DFT results

Ba2AgAu4Sb3 (C222), Mg(Au) (site 3 of 3), 1 out of 12 | HSE06 hybrid DFT | energy of substitution: 0.33 eV
FeP4, film with its surfaces parallel to the (110) planes, roughly 9 Å in thickness, outermost P sites occupied by Sb | HSE06 hybrid DFT | calculated energy gap: 1.35 eV